NaPrO2 in I41/amd
functional: r2SCAN+rVV10
formation energy: -2.88 eV per atom

HoErWB6 in P6mm
functional: r2SCAN+rVV10
remark: 4f moments left out
net magnetic moment: 0.00 μB per atom

Zr4Au2C3 in P-3m1
functional: r2SCAN
formation energy: -0.86 eV per atom

ordered Ga0.5Al0.5Te in P6_3mc
functional: r2SCAN+rVV10
volume: 30.7 Å³ per atom

Au2ReTa4 in I4/mmm
functional: r2SCAN
volume: 17.2 Å³ per atom

PaCsO3 in Pm-3m
functional: r2SCAN, Reuss's bound at 300 K
Reuss bulk modulus at 300 K by r2SCAN: 136.9 GPa

NiZn2O4 in P4_122
functional: r2SCAN
net magnetic moment: 0.00 μB per atom

Zn2GeSiN4 in I-4
functional: r2SCAN
net magnetic moment: 0.00 μB per atom